First-principles data

r2SCAN meta-GGA run on bcc Mo(110) roughened by 0.5 monolayer of its own atoms on random lattice sites and then with 3.6 Cl atoms per nm², deposited at random and annealed, mean over 2 configurations, 112 Å² surface unit cell finished: mean Mo-Cl bond length between added atoms and the substrate = 2.50 Å